First-principles data

AlIn4As3Sb2(11-20) [R3m], 4.4-Å-thick slab
functional: r²SCAN
surface energy: 0.40 J/m2

Cs2N3Br [P4/mbm]
functional: r²SCAN
computed smallest direct gap: 4.557 eV

MnPbTeO6 [P312]
functional: LDA+U
remark: not the ground state
electron effective mass: 0.85 m_e

NbAu2 [P6/mmm], (11-20) surface, 6.9 Å film
functional: r2SCAN+SOC
surface energy: 1.92 J/m2

InCsBr2(001) [C2/c], 13.3-Å-thick slab
functional: HSE
computed smallest direct gap: 3.205 eV

Zr3RhN [Cmcm], (110) surface, 12.5 Å film
functional: HSE
computed band gap: 0.00 eV

InRh5Ta4(101) [P4/mmm], 8.5-Å-thick slab
functional: MACE-MPA-0 (machine-learned potential)
surface energy: 2.16 J/m2

TaLaBa2O6 [R-3], point defect Te_Ta, on 1 of 4 sublattice sites
functional: MS-PBEl
remark: doubtful: it includes the strain energy of another functional's geometry
substitution energy: 6.95 eV

ZnInBr3 [P1], point defect Zn_In^× (site 2 of 2), 30-atom supercell
functional: GGA-PBEsol
mean outward shift of the defect site's first shell of neighbours: -0.172 Å
largest shift of a host atom: 0.752 Å

InAgMg2S4(010) [Cm], 8.1-Å-thick slab
functional: HSEsol
computed band gap: 2.55 eV

SrMg2P2 [P-3m1], (11-20) surface, 12.8 Å film
functional: HSE12s
computed band gap: 2.29 eV

WIrCo2 [Cmcm], (001) surface, 8.3 Å film
functional: optB88-vdW
work function: 4.98 eV

Mg3NiO4 [Cmmm]
functional: r2SCANh
computed band gap: 4.37 eV

CoVMn2Mo2 [C2/m]
functional: r²SCAN
transverse speed of sound in a polycrystal: 3.594 km/s
elastic Debye temperature: 516.5 K

Te3Se4 [C2/m], neutral Te vacancy (site 2 of 2), 35-atom cell
functional: HSE06+D3(BJ)
computed widest gap near the Fermi level: 0.306 eV

InNaSb [P1], point defect V_In^× (9-fold site), vs. pure elements, 36 atoms/cell
functional: r2SCAN+rVV10+SOC
remark: doubtful: it includes the strain energy of another functional's geometry
formation energy: 1.30 eV

Ru2VMg [P4/mmm], point defect v_Ru^×, vs. pure elements, 32 atoms/cell
functional: r²SCAN
formation energy: 1.93 eV

Pt2NiIn4 [R-3m], (10-11) surface, 7.2 Å film
functional: LDA
remark: doubtful: it includes the strain energy of another functional's geometry
surface energy: 1.08 J/m2

Cu3Na3P2Se2S6 [P1]
functional: PET-OMat-S+D3(BJ) (machine-learned potential)
shear modulus (Hill average): 15.11 GPa
Young's modulus (Hill average): 40.52 GPa
highest zone-centre vibration of the computed cell: 523.9 cm⁻¹
energy of mixing from Na3Cu3P2S8 and Na3Cu3P2Se8 in the P1 structure: 0.206 meV/atom
Poisson's ratio (Hill average): 0.341
longitudinal speed of sound in a polycrystal: 4.241 km/s

Ga4YSr [I-4m2], point defect La_Sr, on 1 of 5 sublattice sites
functional: mBEEF
remark: doubtful: it includes the strain energy of another functional's geometry
substitution energy: -0.92 eV

PdZn5 [P-62m], (10-10) surface, 4.1 Å film
functional: HSE
remark: doubtful: it includes the strain energy of another functional's geometry
surface energy: 1.08 J/m2

ScNbGe [I4/mmm], (001) surface, 7.4 Å film
functional: PBEsol+DMFT
largest lasting moment of a d shell in the paramagnet: 0.124 μB
largest instantaneous moment of a d shell: 1.718 μB
mass enhancement of the quasiparticles: 1.046

Sc2Ni2Si [Immm]
functional: GGA-PBEsol
density of states within about 0.2 eV of the Fermi level: 0.799 states/eV per atom
shear modulus (Hill average): 48.91 GPa
Young's modulus (Hill average): 130.7 GPa
Poisson's ratio (Hill average): 0.336
longitudinal speed of sound in a polycrystal: 6.162 km/s
transverse speed of sound in a polycrystal: 3.061 km/s

Ni2Zn2Ge [P-3m1], (10-10) surface, 3.4 Å film
functional: HSE
computed band gap: 0.00 eV

NiSc, slab model of the (110) surface, thickness t ≈ 9 Å
functional: BEEF-vdW
work function: 3.60 eV

Al8Mo2Nb(100) [C2/m], 13.6-Å-thick slab
functional: GGA-PBEsol
surface energy: 2.23 J/m2

AlCuCo [F-43m], point defect Cd_Cu, on 1 of 16 sublattice sites
functional: MACE-MPA-0 (machine-learned potential)
substitution energy: 1.09 eV

ZnLa3O [Imma], point defect C_i^×, 30-atom supercell
functional: r2SCAN+rVV10
remark: doubtful: the cell, or its vacuum, may be too small for this result
density of states within about 0.4 eV of the Fermi level: 0.656 states/eV per atom

Co2IrTi3 [P4/mmm], point defect V_Ti^× (13-fold site), 24-atom supercell
functional: GGA-PBEsol
density of states within about 0.4 eV of the Fermi level: 0.957 states/eV per atom
spin polarisation near the Fermi level: 10.52 %
largest spin moment on one atom: 0.880 μB

Ti5TaC4Si2 [P-3m1], vanadium replacing Ti (site 1 of 3), on 1 of 20 sublattice sites
functional: HSE
density of states within about 0.4 eV of the Fermi level: 0.258 states/eV per atom

AgTa2F12 [P-1], 2D sheet, 2L
functional: HSE12s
computed band gap: 0.00 eV

MgLi2SiSe3S [Cm]
functional: GGA-PBEsol
static dielectric constant: 7.4